Calculated properties

bare monoclinic HfO2(-111), surface Hf atom (bonded to 6 O, and to S of the adsorbate; 1.1 Å below the adsorbate-free surface's top heavy atom) beside intact adsorbed BuSH, coverage 0.76 per nm² by r²SCAN+rVV10 => shortest bond length Hf-O 2.08 Å, longest bond length Hf-O 2.28 Å, bond length Hf-S (to the adsorbate) 2.78 Å
amorphous In-Ga oxide (In:Ga = 1:5), In atom (bonded to 6 O; 3.62 Å from the defect) at interstitial H (charge -1; as H on metal; nearest metals Ga at 1.6 Å, In at 2.0 Å, In at 3.3 Å, Ga at 3.4 Å and Ga at 3.5 Å) by DFT (r2SCAN) (remark: such values missed their lab check, which had only other elements; a learned potential made the glass; usually not the lowest form at this charge) => quadrupole coupling C_Q of ¹¹⁵In 121 MHz, field-gradient asymmetry η 0.25
vacant Si site near the interface between a SiO2 overlayer and Si0.75Ge0.25(110) constrained to the in-plane lattice of Si, 8.7 Å from interface 1 on the Si0.75Ge0.25 side, at a site with 3 Ge and 1 Si nearest neighbours by hybrid DFT (HSE06) (remark: one site in one model; this method missed its lab check) => vertical level above valence band of Si0.75Ge0.25 (charge -1 to -2) 1.03 eV, relaxation energy after the vertical transition (charge -1 to -2) 0.17 eV, vertical level above valence band of Si0.75Ge0.25 (charge -2 to -1) 0.63 eV, relaxation energy after the vertical transition (charge -2 to -1) 0.23 eV, mass-weighted displacement ΔQ between the charge states (-1/-2) 6.8 amu^½ Å
solid Ga2(C7H17N2O)2(Me)4 (C7H17N2O has SMILES CN(C)CC([O-])CN(C)C), molecular crystal, P-1, 1 formula unit per primitive cell, model packing from the In analogue (not observed), disordered crystal approximated by an ordered cell by rev-vdW-DF2 => lowest optical phonon wavenumber at Γ 35 cm-1